Computed values

crystal, symmetry, system, method, remark, result
ordered WSe1.5S0.5, -, "two-dimensional (2D) nanosheet, biaxial in-plane strain ε = +4.8%", HSE06@PBE, doubtful, EA 3.88 eV
PSnSr, P4/nmm, -, DFT-PBEsol, -, density of states N(E) averaged over approximately EF ± 0.2 eV 0.265 states/eV per atom; Voigt–Reuss–Hill shear modulus 25.38 GPa; polycrystalline Young's modulus (Hill) 64.29 GPa; elastic stiffness c11 74.34 GPa; elastic stiffness c12 51.33 GPa; elastic stiffness c13 11.45 GPa
SiS2, P21/c, -, PBE+D3(BJ), -, ε(0) 6.2
As4GaIn4P, I4mm, -, DFT-PBE, -, a-axis lattice constant 3.992 Å; lattice parameter c 28.28 Å; density 6.335 g cm⁻³; average nearest-neighbour interatomic distance 2.744 Å
Bi2S3, R-3m, under uniaxial strain of -1% in the [11-20] direction, PBEsol+D3(BJ), -, E(ε) − E(0) 0.559 meV atom⁻¹; uniaxial stress σ (positive in tension) -0.748 GPa
ordered GaAs0.5P0.5, P3m1, -, rSCAN, -, average electron effective mass 0.20 m_0
Au3Fe2Ni3, Pmmm, lattice fixed to that of Fe2Pt3Ni3, DFT-PBEsol, -, density of states N(E) averaged over approximately EF ± 0.2 eV 1.211 states/eV per atom; spin polarization P close to the Fermi level -74.50 %; maximum local spin moment 2.861 μB
Ag2AlLi, P4/mmm, (001) in-plane biaxial strain of +1.5%, DFT-PBE, doubtful, E(ε) − E(0) 2.422 meV atom⁻¹
O5TiW, Pmc21, (001) in-plane biaxial strain of +2%, DFT-r2SCAN, doubtful, orientationally averaged effective hole mass (harmonic average) 4.179 m_0
ordered Sn0.5Ge0.5, F-43m, at 4 GPa, vdW-DF-C09, doubtful, density of states N(E) averaged over approximately EF ± 0.2 eV 0.019 states/eV per atom
As2O3, -, two-dimensional (2D) nanosheet, DFT-HSE06, -, IP 6.88 eV
TiMn2B6, R-3m, -, SevenNet-l3i5 (machine-learned potential), -, mean atomic volume 7.8 Å³ per atom
Zn4SSeTe2, P-42m, -, DFT-PBEsol, -, mean atomic volume 24.2 Å³ per atom
F6InKLi2, Fm-3m, -, DFT (LDA), doubtful: it includes the strain energy of another functional's geometry, enthalpy of formation -2.66 eV atom⁻¹
HfO8TiZr2, P-42m, under uniaxial strain of -0.75% in the [001] direction, DFT-PBE, -, calculated band gap Eg 3.42 eV
cubic perovskite O3SrZr, -, at 1.5 GPa, PBE0@PBE, -, calculated Eg (direct) 6.286 eV
Co2Ni3Cu2, R3m, -3% biaxial strain in the (0001) plane, EAM (force field), -, E(ε) − E(0) 24.56 meV atom⁻¹; mean biaxial stress (tension positive) -12.64 GPa
Al5P3As2, R3m, -, DFT (LDA), -, orientationally averaged effective hole mass (harmonic average) 0.302 m_0
O6SnSr2Ti, P4/m, (110) in-plane biaxial strain of -0.75%, PET-OMat-S (machine-learned potential), -, E(ε) − E(0) 1.511 meV atom⁻¹; mean biaxial stress (tension positive) -2.490 GPa
TaNbW2, P2/m, -, MACE-MPA-0 (machine-learned potential), -, mean atomic volume 17.0 Å³ per atom
In2GaPSb2, I-4m2, +2% uniaxial strain along [001], DFT-r2SCAN, -, calculated band gap Eg 0.00 eV
MoS8TaW2, P-6m2, -, DFT (LDA), -, density of states N(E) averaged over approximately EF ± 0.4 eV 0.168 states/eV per atom
CdSSeZn, Pmm2, (010) in-plane biaxial strain of +1%, DFT-PBE, -, mean atomic volume 25.0 Å³ per atom
CdHgSSe, R3m, "uniaxially strained by +2.4% along [0001], zero transverse strain", Stillinger-Weber (force field), without LO-TO splitting, highest Γ-point phonon frequency 336 1/cm